Computed values

r²SCAN-L run on Pt5InGe in P4/mmm finished: E_f = -0.41 eV per atom
PBEsol run on LiMnIrO6 in P312 (remark: doubtful) finished: volume per atom = 10.5 Å3/atom
SG4 run on Ru7Mn3 in P3m1 finished: density of electronic states g(E) within roughly 0.2 eV on either side of the Fermi level = 1.005 states/eV per atom
r²SCAN run on Al2STe2 in Imm2 finished: volume per atom = 29.6 Å3/atom